layered LiCoO2 [R-3m] (+3% uniaxial strain along [0001]) was studied in GW (G0W0@PBEsol), where its computed energy gap equals 1.83 eV.
ordered ZnS₀.₅Se₀.₅ [P3m1, trigonal] (biaxial ε∥ = -1.5%, (0001) plane) was studied in DFT-PBE, where its softest optical mode frequency at q = 0 (negative if unstable) equals 55.95 cm⁻¹ and its mean high-frequency relative permittivity equals 6.487.